Simulation summary

## C9H11NS3 in P1
r2SCAN+D3(BJ) results
cell volume per atom: 11.2 Å³ per atom

## Al2Au3PdZr2 in P3m1
EAM (force field) results
elastic modulus C44: 17.76 GPa
Poisson's ratio νH in the Hill approximation: 0.432
isotropic aggregate VP: 3.464 km/s
vt (polycrystal): 1.197 km/s
Debye temperature (elastic): 149.9 K

## FeKO3 in Pm-3m, spins up-up-down
mBEEF results
DOS within ~0.4 eV of EF: 0.484 states/eV per atom
spin polarization around the Fermi energy: -34.13 %
maximum atom-resolved spin moment: 2.963 Bohr magnetons
relative energy ΔE (FM start = 0): 276.4 meV per Fe atom

## Cd5MgS3Te3 in Cm
MACE-MPA-0 (machine-learned potential) results
formation energy per atom: -0.64 eV per atom

## Y4Pt3Ga in Pmm2, -1% biaxial strain in the (001) plane
PET-OMAD-S (machine-learned potential) results
E(ε) − E(0): 1.585 meV per atom
⟨σ∥⟩ (tension positive): -1.183 GPa

## CHf2N3Zr2 in P3m1, at 4.5 GPa
PET-OMat-S (machine-learned potential) results
cell volume per atom: 11.9 Å³ per atom

## Mg3LuTi2N3O3 in C2/m
AM05 results
remark: doubtful: it includes the strain energy of another functional's geometry
formation energy per atom: -2.17 eV per atom

## C4H4Cl2 in P-1, at 1.5 GPa
PBEsol+D3 results
calculated bandgap: 2.42 eV

## C7Si2Ta5 in R3m
TM results
remark: doubtful: it includes the strain energy of another functional's geometry
formation energy per atom: 0.68 eV per atom

## AlC2TiV2 in P6_3/mmc
HSE06 results
DOS within ~0.4 eV of EF: 0.289 states/eV per atom
polycrystalline shear modulus in the Voigt-Reuss-Hill approximation: 155.6 GPa
Young's modulus E in the Hill approximation: 375.0 GPa
elastic modulus C11: 420.5 GPa
elastic modulus C12: 104.4 GPa
elastic modulus C13: 121.4 GPa

## Ga2SeTe2 in Imm2, +0.75% uniaxial strain along [100]
r2SCAN results
cell volume per atom: 30.3 Å³ per atom

## WC-type NbN in P-6m2, at 1.5 GPa
WC results
DOS within ~0.2 eV of EF: 0.124 states/eV per atom

## Pb3SeTe2 in Cmmm, at 6 GPa
HSE06 results
calculated bandgap: 0.00 eV

## HP1-silicon disulfide, -2.4% uniaxial strain along [001]
HSE06+D3 results
calculated smallest direct gap: 4.510 eV
hole effective mass mh* harmonically averaged over directions: 1.426 mₑ
E(ε) − E(0): 2.384 meV per atom
σ (uniaxial, tension positive): -1.255 GPa

## RuCo2NiAl2 in P3m1, at 2.5 GPa
PBEsol+DMFT results
maximum long-time d-shell magnetic moment in the paramagnetic phase: 0.347 Bohr magnetons
maximum equal-time d-shell moment: 1.437 Bohr magnetons
quasiparticle mass enhancement: 1.617

## Ca2Co2N3 in C2/m, at 15 GPa
PBEsol results
unit-cell edge length a: 9.594 Å
b lattice parameter: 3.158 Å
lattice constant c: 5.343 Å
calculated density: 5.142 g/cm^3
mean nearest-neighbour distance: 1.952 Å
shortest Co–neighbor distance in the first coordination shell: 1.803 Å